{"compound": "CsPS3", "space_group": "#71", "method": "HSE", "lattice constant a [Å]": 7.335, "lattice constant b [Å]": 9.361, "lattice constant c [Å]": 9.687}
{"compound": "KGeH3", "space_group": "Pm", "system": "Sb substituting for Ge, 1 in 6", "method": "HSE", "lattice constant a [Å]": 7.417, "lattice constant b [Å]": 4.740, "lattice constant c [Å]": 5.472, "mean distance from the doped site to its 3 nearest neighbours [Å]": 1.816, "change in volume per atom [%]": 1.709}
{"compound": "NiMg2O3", "space_group": "#164", "method": "r2SCAN+rVV10", "net magnetic moment [μB per atom]": 0.33}
{"compound": "MoHf2N3", "space_group": "#187", "system": "neutral N vacancy defect (VN) (site 2 of 3), pure-element reservoirs, 48-atom supercell", "method": "GGA-PBEsol", "formation energy [eV]": 1.08}
{"compound": "Sc2MgGe2", "space_group": "#127", "system": "neutral Mg vacancy defect (VMg), supercell of 30 atoms", "method": "GGA-PBEsol", "density of states within about 0.4 eV of the Fermi level [states/eV per atom]": 0.462}
{"compound": "CuNb2Si2 (010) surface", "space_group": "#71", "system": "slab thickness = 12.9 Å", "method": "GGA-PBEsol", "density of states within about 0.2 eV of the Fermi level [states/eV per atom]": 0.570}
{"compound": "TaSn3S6Se2", "system": "neutral Sn vacancy (next to 6 S) in a sheet, 36-atom cell", "method": "r²SCAN", "height between the outermost atoms [Å]": 3.117, "mean outward shift of the defect site's first shell of neighbours [Å]": 0.086, "largest shift of a host atom [Å]": 0.275}
{"compound": "AlGa5P4As2", "space_group": "#8", "method": "PET-OMat-S (machine-learned potential)", "shear modulus (Hill average) [GPa]": 44.70, "Young's modulus (Hill average) [GPa]": 110.8, "Poisson's ratio (Hill average)": 0.239, "Vickers hardness (empirical estimate) [GPa]": 6.750, "longitudinal speed of sound in a polycrystal [km/s]": 5.622, "transverse speed of sound in a polycrystal [km/s]": 3.292}
{"compound": "In3Pt2PdTi3", "space_group": "#174", "method": "MACE-MPA-0 (machine-learned potential)", "shear modulus (Hill average) [GPa]": 36.66, "Young's modulus (Hill average) [GPa]": 100.3, "highest zone-centre vibration of the computed cell [cm⁻¹]": 209.2, "Poisson's ratio (Hill average)": 0.368, "longitudinal speed of sound in a polycrystal [km/s]": 4.169, "transverse speed of sound in a polycrystal [km/s]": 1.905}
{"compound": "AgNi2Co2Nb", "space_group": "#44", "method": "r²SCAN", "density of states within about 0.4 eV of the Fermi level [states/eV per atom]": 0.841, "spin polarisation near the Fermi level [%]": -38.14, "largest spin moment on one atom [μB]": 1.562}
{"compound": "ordered Cd0.6Zn0.4S0.6Te0.4", "space_group": "#119", "method": "HSE", "calculated band gap [eV]": 1.49}
{"compound": "MoYN3 (001) surface", "space_group": "#15", "system": "slab thickness = 11.5 Å", "method": "HSE", "calculated smallest direct gap [eV]": 2.443}
{"compound": "Ru5NiAl6", "space_group": "P4/mmm", "system": "Pd substituting for Ru (site 2 of 3), 1 in 20", "method": "HSE", "density of states within about 0.4 eV of the Fermi level [states/eV per atom]": 0.420}
{"compound": "CdKFBr2", "space_group": "#11", "method": "PBEsol+D3", "mean electron effective mass [electron masses]": 0.41}
{"compound": "PbTi8Si3N4", "space_group": "#166", "method": "GGA-PBEsol", "elastic Debye temperature [K]": 393.6}
{"compound": "Zr6N2O", "space_group": "#58", "system": "neutral interstitial B (B_i), supercell of 36 atoms", "method": "DFT-LDA", "density of states within about 0.4 eV of the Fermi level [states/eV per atom]": 0.642}
{"compound": "BaCa2MgSe4", "space_group": "Cmcm", "system": "As substituting for Se (next to 4 Ca), 1 in 16", "method": "DFT-LDA", "remark": "doubtful: it includes the strain energy of another functional's geometry", "substitution energy [eV]": 2.98}
{"compound": "VWTa2S8", "space_group": "#25", "method": "vdW-DF-cx", "density of states within about 0.4 eV of the Fermi level [states/eV per atom]": 0.476, "spin polarisation near the Fermi level [%]": -7.45, "largest spin moment on one atom [μB]": 0.893}
{"compound": "AgNi4Zr", "space_group": "#216", "system": "neutral Ag-on-Ni antisite (AgNi), pure-element reservoirs, 24-atom supercell", "method": "r2SCAN+rVV10", "formation energy [eV]": 1.27}
{"compound": "LiSO3F", "space_group": "#12", "system": "ultrathin sheet, layer count 1", "method": "DFT-LDA", "calculated smallest direct gap [eV]": 6.255}
{"compound": "Mg3Zn4S2Se5", "space_group": "R3m", "system": "neutral Zn vacancy (site 1 of 4), 42-atom cell, from the pure elements", "method": "r²SCAN", "formation energy [eV]": 3.94}
{"compound": "ordered Cs0.5Rb0.5AgS3", "space_group": "#5", "method": "DFT-LDA", "remark": "doubtful: it includes the strain energy of another functional's geometry", "formation energy [eV per atom]": -0.47}
{"compound": "CuCdHgGaSe4", "space_group": "C2", "method": "HSE", "remark": "doubtful: it includes the strain energy of another functional's geometry", "energy of mixing from CuHg2GaSe4 and CuCd2GaSe4 in the I-42m structure [meV/atom]": -0.111}
{"compound": "Al3Ga8", "space_group": "#12", "method": "TM", "remark": "doubtful: it includes the strain energy of another functional's geometry", "formation energy [eV per atom]": 0.01}